Within one-shot HSE06 on r²SCAN+rVV10 orbitals and geometries, a free-standing HfO$_{2}$ slab (parent phase: monoclinic P21/c, orientation: (111), cation layers: 4) (bare) (remark: not checked against measurements; the k-mesh can miss a band edge) is found to have a mean electron affinity χ of the two faces, referenced to the bulk conduction band minimum of 2.36 eV.